At the optB88-vdW level, Ti$_{2}$NbVO$_{8}$ in P1 (remark: doubtful: it includes the strain energy of another functional's geometry) shows a ΔE$_{mix}$ vs. Pc TiVO$_{4}$ and Pc TiNbO$_{4}$ of -25.19 meV/atom.